Computed values

Q: What does HISS + transition-state theory with r2SCAN prefactors give for missing oxygen atom in amorphous In-Ga-Zn oxide with In, Ga and Zn in the atomic ratio 1:4:1 (174-atom sample no. 6) (remark: a learned potential made the glass; not checked against measurements; corrected for the glass's own relaxation)?
A: The log10 of the defect's diffusivity in cm²/s (at 100 °C, Fermi level at the conduction band minimum, with trapping at charge 0) is -43.4, the log10 of the defect's diffusivity in cm²/s (at 200 °C, Fermi level at the conduction band minimum, with trapping at charge 0) is -34.6 and the log10 of the defect's diffusivity in cm²/s (at 300 °C, Fermi level at the conduction band minimum, with trapping at charge 0) is -28.9.

Task: estimate the HISS + transition-state theory with r2SCAN prefactors result for H_i in amorphous InGaZnO4 generated with a cooling rate of 3 K/ps (168-atom sample no. 1) (remark: a learned potential made the glass; the activation energy is too high, to judge by measurements; corrected for the glass's own relaxation).
Answer: log10 of the defect's diffusivity in cm²/s (charge +1, at 100 °C) -19.5, log10 of the defect's diffusivity in cm²/s (charge +1, at 200 °C) -15.4, log10 of the defect's diffusivity in cm²/s (charge +1, at 300 °C) -12.8 and log10 of the defect's diffusivity in cm²/s (charge +1, at 400 °C) -11.0